DFT results

HISS run on O vacancy with an extra NH near the interface between amorphous InGaZnO₄ and its amorphous SiO₂ overlayer (structural model 2), 2.3 Å from interface 1 on the amorphous InGaZnO₄ side (remark: one site in one model; shallow levels aren't counted; the passivant doesn't stay bonded at the defect; the defect moves or rebonds away from this site; includes a wider rearrangement of the stack; a more oxidized form may be more stable) finished: lowest-formation-energy charge state with the Fermi level at the valence band edge of amorphous InGaZnO₄ = 6 e